Computed values

Task: estimate the PBEsol result for NbIr (space group P4/mmm) (+0.8% biaxial strain in the (110) plane).
Answer: lowest zone-centre optic mode frequency (negative when imaginary) 146.3 cm⁻¹

Task: estimate the vdW-DF-C09 result for half-Heusler TiIrAs (space group F-43m) (at 2 GPa).
Answer: lowest zone-centre optic mode frequency (negative when imaginary) 207.8 cm⁻¹

Task: estimate the r²SCAN result for GaInSSe₂ (space group Cc).
Answer: lowest zone-centre optic mode frequency (negative when imaginary) 41.76 cm⁻¹, mean high-frequency relative permittivity 5.005 and polarization-averaged long-wavelength refractive index 2.237

Task: estimate the MACE-MPA-0 (machine-learned potential) result for SrCaLa2Cu (space group P4/mmm).
Answer: lowest zone-centre optic mode frequency (negative when imaginary) 27.10 cm⁻¹

Task: estimate the HSE06 result for InCu₂W (space group P4/mmm).
Answer: lowest zone-centre optic mode frequency (negative when imaginary) 92.24 cm⁻¹

Task: estimate the PBEsol result for Hg2SSe (space group I-42d).
Answer: lowest zone-centre optic mode frequency (negative when imaginary) 20.28 cm⁻¹

Q: What does PBEsol give for BiCdS₂I (space group C2/m) (lattice fixed to that of MgBiS₂I)?
A: The lowest zone-centre optic mode frequency (negative when imaginary) is 33.23 cm⁻¹.

Task: estimate the HSE06 result for GaAl₂Zr₆C₃ (space group C2/m) (-3% equibiaxial strain in (001)).
Answer: lowest zone-centre optic mode frequency (negative when imaginary) 102.5 cm⁻¹